Simulation summary

When the reaction SiH3(NiPr2) → SiH2(NiPr2)* + H* (SiH3(NiPr2) = (diisopropylamino)silane) at a full inhibitor layer of butanethiol (bound by BuSH → C4H9S* + ½ H2; 6.1 per nm²) on bare W(110) surface (1.48 nm² surface unit cell, gas-phase pressure of 10 Pa) is calculated with transition-state theory on optB88-vdW//r²SCAN+rVV10 (remark: not checked against measurements; from a constrained structure, not a true saddle; the final products' energy is unknown; with estimated vibrations), the log₁₀ of the net reaction rate per surface site (s⁻¹) at 150 °C, side reactions ignored is -67.9, the log₁₀ of the net reaction rate per surface site (s⁻¹) at 250 °C, side reactions ignored is -55.3 and the log₁₀ of the net reaction rate per surface site (s⁻¹) at 350 °C, side reactions ignored is -46.6.
When the reaction [C2H6N]* + RuCpEt(CO)2 → [C2H6N]Ru(C5H5)Et(CO)* + CO (RuCpEt(CO)2 = dicarbonyl(cyclopentadienyl)(ethyl)ruthenium) at a full inhibitor layer of bis(dimethylamino)dimethylsilane (bound by SiMe2(NMe2)2 → SiC4H12N* + C2H6N*; 1.1 per nm²), less one molecule per cell, on clean (100) surface of TiN (1.78 nm² surface unit cell, gas-phase pressure of 10 Pa) is calculated with transition-state theory on optB88-vdW//r²SCAN+rVV10 (remark: not checked against measurements; an unconfirmed saddle; with estimated vibrations), the log₁₀ of the net reaction rate per surface site (s⁻¹) at 150 °C, side reactions ignored is -16.0, the log₁₀ of the net reaction rate per surface site (s⁻¹) at 250 °C, side reactions ignored is -13.3 and the log₁₀ of the net reaction rate per surface site (s⁻¹) at 350 °C, side reactions ignored is -11.5.
We ran transition-state theory on rev-vdW-DF2//r²SCAN+rVV10 on the reaction O-H* + HfCl4 → O-HfCl3* + HCl at a full inhibitor layer of pinacolborane (bound by HBpin + H* → BC6H12O2* + H2; 3.3 per nm²) on amorphous HfO2 with 6.7 OH per nm² (1.19 nm² cell, gas at 10 Pa) (remark: not checked against measurements; from a constrained structure, not a true saddle; includes a rearrangement of the surface; one patch of a glass that a learned potential made; other bonds change too; the separated products may be too high; the true top may be higher; with estimated vibrations) and found that its log₁₀ of the net reaction rate per surface site (s⁻¹) at 150 °C, side reactions ignored is -22.4, its log₁₀ of the net reaction rate per surface site (s⁻¹) at 250 °C, side reactions ignored is -18.4 and its log₁₀ of the net reaction rate per surface site (s⁻¹) at 350 °C, side reactions ignored is -15.6.
When the reaction Ge-H* + SiCl4 → Ge-Cl* + SiHCl3 on Si<sub>0.5</sub>Ge<sub>0.5</sub>(100)(2×1) at 1 ML H coverage (one H on each dimer atom) (1.22 nm² surface unit cell, gas-phase pressure of 10 Pa) is calculated with transition-state theory on ωB97M-V//r²SCAN+rVV10 (remark: r2SCAN+rVV10 missed its lab check on sticking probabilities; one random arrangement of the alloy), the log₁₀ of the net reaction rate per surface site (s⁻¹) at 150 °C, side reactions ignored is -15.9, the log₁₀ of the net reaction rate per surface site (s⁻¹) at 250 °C, side reactions ignored is -12.8, the log₁₀ of the net reaction rate per surface site (s⁻¹) at 350 °C, side reactions ignored is -10.6 and the log₁₀ of the net reaction rate per surface site (s⁻¹) at 450 °C, side reactions ignored is -9.0.
We ran transition-state theory on r²SCAN+rVV10 on the reaction O-[C10H23Si]* + MoCl5 → O-MoCl4* + [C10H23Si]Cl at a full inhibitor layer of (dimethylamino)dimethyl(octyl)silane (bound by SiMe2(nOct)(NMe2) + H* → SiC10H23* + C2H7N; 2.8 per nm²), less one molecule per cell, on amorphous SiO<sub>2</sub> with 4.1×10¹⁴ OH/cm² (1.45 nm² surface unit cell, gas-phase pressure of 10 Pa) (remark: not checked against measurements; one patch of a glass that a learned potential made; the reference layer relaxed to a lower form; the slab has a lower form; with estimated vibrations) and found that its log₁₀ of the net reaction rate per surface site (s⁻¹) at 250 °C, side reactions ignored is -23.4, its log₁₀ of the net reaction rate per surface site (s⁻¹) at 400 °C, side reactions ignored is -18.7 and its log₁₀ of the net reaction rate per surface site (s⁻¹) at 550 °C, side reactions ignored is -15.6.
When the reaction C8H10N* + H2O → PhNMe2 + OH* at a full inhibitor layer of N,N-dimethylaniline (bound by PhNMe2 → C8H10N* + ½ H2; 1.9 per nm²) on bare Ru(0001) surface (1.57 nm² surface unit cell, gas-phase pressure of 10 Pa) is calculated with transition-state theory on rev-vdW-DF2//r²SCAN+rVV10 (remark: r2SCAN+rVV10 missed its lab check on layers' densities and losses; a higher saddle may lie on the way; the loss may only thin the layer), the log₁₀ of the net reaction rate per surface site (s⁻¹) at 150 °C, side reactions ignored is -7.6, the log₁₀ of the net reaction rate per surface site (s⁻¹) at 250 °C, side reactions ignored is -5.8, the log₁₀ of the net reaction rate per surface site (s⁻¹) at 350 °C, side reactions ignored is -4.8 and the log₁₀ of the net reaction rate per surface site (s⁻¹) at 450 °C, side reactions ignored is -4.0.
We ran transition-state theory on rev-vdW-DF2//r²SCAN+rVV10 on the reaction [C8H17O3P]H* + Hf(NMe2)4 → [C8H17O3P]Hf(NMe2)3* + HNMe2 (Hf(NMe2)4 = tetrakis(dimethylamido)hafnium) at a full inhibitor layer of octylphosphonic acid (bound by OctPO3H2 → PC8H18O3* + ½ H2; 5.4 per nm²), less one molecule per cell, on bare Cu(111) surface (1.48 nm² surface unit cell, gas-phase pressure of 10 Pa) (remark: not checked against measurements; from a constrained structure, not a true saddle; the final products' energy is unknown; the reference layer relaxed to a lower form; with estimated vibrations) and found that its log₁₀ of the net reaction rate per surface site (s⁻¹) at 150 °C, side reactions ignored is -56.4, its log₁₀ of the net reaction rate per surface site (s⁻¹) at 250 °C, side reactions ignored is -46.7 and its log₁₀ of the net reaction rate per surface site (s⁻¹) at 350 °C, side reactions ignored is -40.0.
When the reaction N-H* + Hf(MeCp)2Me(OMe) → N-Hf(MeCp)2Me* + MeOH (Hf(MeCp)2Me(OMe) = methoxo(methyl)bis(methylcyclopentadienyl)hafnium) on amorphous Si3N4 with 4.3 F and 4.3 NH per nm² (1.16 nm² cell, gas at 10 Pa) is calculated with transition-state theory on ωB97M-V//r²SCAN+rVV10 (remark: r2SCAN+rVV10 missed its lab check on sticking probabilities; its edge-sharing tetrahedra may be unusually reactive; one patch of a glass that a learned potential made; the slab has a lower form; with estimated vibrations), the log₁₀ of the net reaction rate per surface site (s⁻¹) at 150 °C, side reactions ignored is -4.9, the log₁₀ of the net reaction rate per surface site (s⁻¹) at 250 °C, side reactions ignored is -4.7, the log₁₀ of the net reaction rate per surface site (s⁻¹) at 350 °C, side reactions ignored is -4.5 and the log₁₀ of the net reaction rate per surface site (s⁻¹) at 450 °C, side reactions ignored is -4.4.